Calculated properties

Hg₂MgSTe₂ (P3m1, #156) by PET-OMat-S (machine-learned potential) -> formation energy -0.45 eV/atom